An O vacancy (charge +2; 0.4 Å into the amorphous SiO2 from the interface; nearest its centre are Si at 2.1 Å, In at 2.4 Å and O at 2.4 Å) in a stack of amorphous SiO2 on amorphous InGaZnO4 (model 2) was studied in PBEsol on HSE06 geometries (remark: atoms' shifts narrowly missed their lab check; one small model of the interface; includes a wider rearrangement of the stack), where its initial-state O 1s binding energy shift due to the defect, for a single atom 3.4 Å from the defect centre equals -0.04 eV, its initial-state O 1s binding energy shift due to the defect, for a single atom 3.6 Å from the defect centre equals 0.76 eV, its initial-state O 1s binding energy shift due to the defect, for a single atom 3.7 Å from the defect centre equals 1.46 eV, its initial-state Ga 2p binding energy shift due to the defect, for a single atom 3.7 Å from the defect centre equals 0.44 eV, its initial-state Zn 2p binding energy shift due to the defect, for a single atom 3.7 Å from the defect centre equals 0.65 eV and its initial-state In 3d binding energy shift due to the defect, for a single atom 4.8 Å from the defect centre equals 0.21 eV.
Pca2₁ HfO2 with 6.25% Be on cation sites, compensated by vacancies on 3.12% of O sites (0 GPa, Hf30Be2O62 quasirandom supercell, single configuration) was studied in r²SCAN+rVV10 (remark: not checked against measurements), where its bulk modulus K (VRH) equals 207 GPa and its isotropic aggregate shear modulus, (GV + GR)/2 equals 100 GPa.
gaseous B2Cl4 (name: diboron tetrachloride) was studied in r²SCAN-D4//ωB97X-D3(BJ), where its IE_ad equals 9.55 eV.
Within HSE06, wurtzite AlN with Cr on 8.33% of the cation sites (stress-free, one quasi-random Al44Cr4N48 cell, single domain) (remark: not checked against measurements) is found to have a piezoelectric tensor element e33 of 1.81 C/m2, a piezoelectric tensor element e31 of -0.61 C/m2, a piezoelectric tensor element e15 of -0.22 C/m2 and a piezoelectric stress constant e31,f of a clamped thin film of -1.28 C/m2.
Within r2SCAN, O-site C complexed with F in an interstitial position in alpha-quartz SiO2 (P3221, No. 154) (charge -1, atom: F with 1 C at 1.46 Å, part of the defect) is found to have a ground-state Bader charge of F of -0.68 e.
the (111) surface of non-polar orthorhombic (Pbcn) ZrO2 (with water at a chemical potential of -1.0 eV from a free molecule's energy at 0 K, lowest termination found) was studied in r²SCAN+rVV10 (remark: not checked against measurements; the Pbcn crystal isn't quite a minimum), where its water coverage equals 4.1 H2O per nm².
An O atom (bonded to 3 In and 1 Zn; to 3 In without the defect; 3.34 Å from the defect) at an O vacancy (charge 0; the missing O was bonded to 4 In; nearest metals In at 1.5 Å, In at 2.1 Å, In at 2.2 Å, In at 2.6 Å and Zn at 3.7 Å) in amorphous InGaZnO_x (In/Ga/Zn molar ratio 5/1/6) was studied in r2SCAN (remark: such values missed their lab check; a learned potential made the glass; the sign means little, as η is near 1), where its nuclear quadrupole coupling constant C_Q of ¹⁷O equals -2.80 MHz and its quadrupolar asymmetry equals 0.99.
Within rev-vdW-DF2//r²SCAN+rVV10, the reaction N-H* + Hf(NMe2)4 → N-Hf(NMe2)3* + HNMe2 (Hf(NMe2)4 = tetrakis(dimethylamido)hafnium) at a full inhibitor layer of trichloro(propyl)silane (bound by Si(nPr)Cl3 + H* → SiC3H7Cl2* + HCl; 2.6 per nm²) on a-Si3N4 slab terminated by NH2 (4.3 nm⁻²) and NH (4.3 nm⁻²) (1.16 nm² periodic slab model) (remark: not checked against measurements; an unconfirmed saddle; its edge-sharing tetrahedra may be unusually reactive; one patch of a glass that a learned potential made; the slab has a lower form) is found to have an energy of the transition state with respect to the separated reactants of 1.88 eV, an activation energy Ea referenced to the adsorbed state of 2.57 eV and a ΔETS, inhibited minus uninhibited surface, each at its best site of 2.51 eV.
Within PBEsol, Hf0.5Zr0.5O2, polar orthorhombic phase (Pca21) ((111) film, +3% biaxial strain, Hf16Zr16O64 SQS cell, homogeneous polarization switching via the tetragonal phase) (remark: not checked against measurements; the tetragonal structure is no minimum here, so the path may pass by others) is found to have a ferroelectric switching barrier of 28.7 meV per formula unit and a switched charge density along c divided by two (Ps) of 44.3 μC/cm².
Within LC-ωPBE-D3(BJ)/SMD//B3LYP-D4, the aqueous cleavage of the Sn-O bond of Sn(OH)3-OZn(OH)(H2O)2 (a cluster model of an oxide of In, Ga, Zn or Sn, such as IGZO or ITO) by HCl (3 more waters included explicitly, 1 mol dm⁻³ etchant with its components already associated, metal first takes up the new ligand) (remark: this method missed its lab check; the metal has fewer neighbors than in many solids, so may react far more easily than its film; the metal may hold too few waters; ωB97M-V's barriers on metals are below measured ones; forms with a further bridge, which can be much lower, were left out) is found to have a maximum Gibbs energy rise from the reactants or any minimum to a later transition state at 25 °C of 64.2 kJ mol⁻¹ and a log₁₀(k_TST/s⁻¹) per bond (25 °C, [preassociated etchant] = 1 M) of 1.5.
gaseous Cu(acac) (name: (acetylacetonato)copper) was studied in PBE0-D3(BJ)//ωB97X-D3(BJ) (remark: not checked against measurements), where its adiabatic electron affinity (AEA) equals 0.41 eV and its VDE of the anion equals 0.87 eV.
Within r2SCAN, O at the coincidence interface of Cu(111) with Ta-terminated rock-salt TaN(111) (one solute atom per 0.72 nm², matched at 13:9 surface cells, rotated by 13.9°, TaN strained by -2.3% and -2.3%) (remark: this method missed its lab check; an idealized interface, with no sites tried inside the TaN; the partner has distorted; the conductor would break within itself first) is found to have a solute-induced change in the work of separation per solute atom in the Rice-Wang model, solute on the Cu side after fracture (negative = embrittling) of 1.06 eV and a change in work of separation per unit area (solute on the Cu fracture surface) of 0.24 J/m^2.
the reaction Al(N(CH3)2)3I* → Al(N(CH3)2)2I* + N(CH3)2* on Al-terminated γ-TiAl(110) was studied in rev-vdW-DF2, where its length of the breaking Al-N bond in the transition state equals 2.90 Å, its imaginary frequency of the transition state (magnitude, rigid slab) equals 65 1/cm, its q_ads(TS), net Bader charge equals -1.61 e and its zero-point energy correction to the forward activation energy equals -0.07 eV.
Mo(NMe2)4 adsorbed on amorphous Al2O3 with 7.2 OH per nm² (coverage 0.90 per nm², intact) was studied in RPBE-D3//r²SCAN+rVV10 (remark: not checked against measurements; one small patch, and a learned potential made the glass; the surface is metastable, as it has a lower form; at best metastable, as a reacted form is lower in r2SCAN+rVV10), where its energy of adsorption, negative when adsorption is favorable equals -1.42 eV.
gaseous SO2(OH) (name: hydroxodioxosulfur) was studied in ωB97M-V without VV10//ωB97X-D3(BJ), where its dipole moment equals 2.77 D.
Within r²SCAN on r²SCAN+rVV10 geometries, an O atom (bonded to C, and to Ru of the surface) of intact adsorbed CF3COOH on 0.25 ML O(hcp)/Ru(0001)-(2×2) (areal coverage of 0.99 per square nanometer) is found to have a Bader charge on O in the ground state of -1.18 e, a Bader charge of O with the core hole (hole charge included) of -0.74 e and a ΔN_Bader of the adsorbate (core-hole state minus ground state, overestimates charge transfer) of 0.64.